Computed values

CdGaSn2 in P4/mmm, No. 123 by optPBE-vdW => calculated E_gap 0.00 eV
TaPd in P4/nmm by DFT (r2SCAN) => lattice parameter along the a axis 3.288 Å, cell length c 6.065 Å, ρ 14.56 g/cm³, average distance from each atom to its closest neighbor 2.695 Å